Calculated properties

compound; space group; method; result
rhombohedral KNbO3; -; r2SCAN meta-GGA; "density-of-states mass of the electrons 2.40 mₑ; electron mass in the lightest direction 0.91 mₑ; electron mass in the heaviest direction 1.10 mₑ; electrons' distance to the next band at their edge 0.00 eV; density-of-states mass of the holes 5.54 mₑ; hole mass in the lightest direction 2.00 mₑ"
Li1 Os1 Pt2; P-6m2, hexagonal; r2SCAN meta-GGA; volume 14 Å³ per atom